* Co₄GaSe₈ in I4̄m2, #119, Te_Se center (4-fold site), 1 out of 16: optPBE-vdW DOS within ~0.4 eV of EF 0.575 states/eV per atom
* Pt3Al in I4/mcm: BEEF-vdW DOS within ~0.4 eV of EF 0.518 states/eV per atom
* La₂FeIn₈ in P4/mmm, #123: HSE06 hybrid DFT (remark: not the ground state) DOS within ~0.4 eV of EF 0.395 states/eV per atom, spin polarisation near the Fermi level -10.00 %, largest atomic spin magnetic moment 3.094 μ_B
* Ca2Pt3CuAl4 in P-4m2: DFT (PBEsol) (remark: doubtful: it relaxed to a cell whose proportions differ from the given one's by over 8%) DOS within ~0.4 eV of EF 0.501 states/eV per atom
* Fe₂TlS₂ in I4/mmm, #139, S_Tl× center, cell size N_atoms = 25: DFT-LDA DOS within ~0.4 eV of EF 0.482 states/eV per atom
* CaHf₃N₄ in P6₃/mmc, #194, Zr_Hf center (site 1 of 2), dopant: Zr, 16.7%: r2SCAN meta-GGA DOS within ~0.4 eV of EF 0.224 states/eV per atom
* Cu₂GeTe₃ in Cm, #8: optPBE-vdW DOS within ~0.4 eV of EF 0.240 states/eV per atom
* Y6SbTe3S2 in C2/m, neutral Y interstitial, 36-atom cell: DFT (PBEsol) DOS within ~0.4 eV of EF 0.452 states/eV per atom
* PtPd₉Sn₂ in P4/mmm, #123: HSE06 hybrid DFT DOS within ~0.4 eV of EF 0.531 states/eV per atom
* TiIrRhAl in Imm2, #44: optB88-vdW DOS within ~0.4 eV of EF 0.372 states/eV per atom
* SnGe₃Si₁₀ in R3m, #160, In_Si center (site 7 of 10), 1 out of 30: GFN1-xTB (tight binding) DOS within ~0.4 eV of EF 0.180 states/eV per atom
* Tl₂TiFCl₄ in P4/mmm, #123: DFT (PBEsol) DOS within ~0.4 eV of EF 0.381 states/eV per atom, spin polarisation near the Fermi level 97.87 %, largest atomic spin magnetic moment 0.722 μ_B
* Mg₂Rh in I4/mmm, #139, Vac_Rh× center, cell size N_atoms = 27: r2SCAN meta-GGA DOS within ~0.4 eV of EF 0.339 states/eV per atom
* Ta3NbW8 in P3m1, neutral Ta vacancy (next to 1 Nb and 7 W), 36-atom cell: r2SCAN meta-GGA DOS within ~0.4 eV of EF 0.517 states/eV per atom
* Ba₃Sr₃Ca₈ in P1̄, #2, Vac_Sr× center (next to 4 Ba, 6 Ca and 2 Sr), cell size N_atoms = 28: r2SCAN meta-GGA DOS within ~0.4 eV of EF 1.283 states/eV per atom
* Ba2AgO3 in Immm, Sb substituting for Ag, 1 in 5: r2SCAN meta-GGA DOS within ~0.4 eV of EF 0.109 states/eV per atom
* Y₆FeIn₂ in P6̄2m, #189, Al_In center, 1 out of 6: HSE06 hybrid DFT DOS within ~0.4 eV of EF 0.648 states/eV per atom, spin polarisation near the Fermi level 16.65 %, net spin magnetic moment per cell 3.033 μ_B, largest atomic spin magnetic moment 2.939 μ_B
* Si₅C in P3̄m1, #164, B_C center, 1 out of 6: HSEsol DOS within ~0.4 eV of EF 0.071 states/eV per atom
* Ti₄TaAl₅ in P4/mmm, #123, Ga_Al center (site 2 of 3), 1 out of 20: r²SCAN+SOC DOS within ~0.4 eV of EF 0.729 states/eV per atom
* LuLaO2 in R-3m, neutral H interstitial, 28-atom cell: v2-sregTM DOS within ~0.4 eV of EF 0.243 states/eV per atom
* Ag₃GaAl₂ in Pmmn, #59: DFT-LDA DOS within ~0.4 eV of EF 0.244 states/eV per atom
* Ta₂Ru₅As in Pbam, #55, Ti_Ta center, 1 out of 8: DFT (PBEsol) DOS within ~0.4 eV of EF 0.515 states/eV per atom
* WAs2 in C2/m, Br substituting for As (6-fold site), 8.33% Br: HSE06 hybrid DFT DOS within ~0.4 eV of EF 0.342 states/eV per atom
* HfTaS2Te2 in P3m1, neutral Hf-on-Ta antisite, 24-atom cell: DFT-LDA DOS within ~0.4 eV of EF 0.438 states/eV per atom